We ran rev-vdW-DF2 on subsurface interstitial F under the Si-terminated NiSi2(111) surface (the most weakly bound atom of an adsorbed layer of 5.9 F atoms/nm² (3 per cell), with the others left on the surface, most stable site up to 2.58 Å deep) and found that its h_F above the clean-surface top atomic plane is -2.37 Å, its F–Si NN distance is 1.77 Å, its F–Ni NN distance is 2.04 Å, its distance from F to its nearest F neighbor in the adlayer is 4.71 Å and its Bader net atomic charge Q(F) is -0.94 e.